Computed values

amorphous Al2O3 with 7.2 F per nm², reaction Al* + F* + H2(g) → AlH* + HF(g) at a top Al atom (originally bonded to 2 O and 2 F), 1.11 nm² cell
functional: RPBE//r²SCAN+rVV10
remark: not checked against measurements; one patch of a glass that a learned potential made; the surface is metastable, as it has a lower form
ΔE_uptake of the ligand: 1.57 eV

α-AlF3 (01-12) surface with one additional AlF3 unit on it, reaction AlH2* + F* + H2(g) → AlH3* + HF(g) at the added Al atom (originally bonded to 5 F), 1.92 nm² supercell
functional: ωB97M-V//r²SCAN+rVV10
remark: not checked against measurements; a state may be metastable
ΔE_uptake of the ligand: 2.30 eV

fluorinated (-111) facet of m-HfO2 carrying 18.3 F per square nanometre, reaction Hf* + F* + Hacac(g) → Hf(acac)* + HF(g) at a top Hf atom (originally bonded to already come out onto the surface, 6.3 Å from its site, and has 6 F), 1.31 nm² cell of a rebuilt version of the surface
functional: ωB97M-V//r²SCAN+rVV10
remark: not checked against measurements; the surface has many rebuilt forms, and lower ones may exist; the surface is metastable, as it has a lower form
ΔE_uptake of the ligand: -1.08 eV

(100) HfF4, reaction Hf(hfac)3* + F* + Hhfac(g) → Hf(hfac)4* + HF(g) at a top Hf atom (originally bonded to 6 F), 1.52 nm² supercell
functional: ωB97M-V//r²SCAN+rVV10
remark: not checked against measurements; a state may be metastable; crowded by its periodic images
ΔE_uptake of the ligand: 1.81 eV

amorphous ZrF4, reaction Zr* + F* + HCl(g) → ZrCl* + HF(g) at a top Zr atom (originally bonded to 6 F), 1.39 nm² cell
functional: r²SCAN+rVV10
remark: not checked against measurements; one site of one small amorphous model
ΔE_uptake of the ligand: 0.26 eV

F-terminated wurtzite ZnO(10-10) with 11.9 F/nm², reaction Zn* + N2H4(g) → Zn(N2H4)* at a top Zn atom (originally bonded to 4 F and 1 O), 1.34 nm² supercell
functional: r²SCAN+rVV10
remark: not checked against measurements; the surface is metastable, as it has a lower form
ΔE_uptake of the ligand: -1.55 eV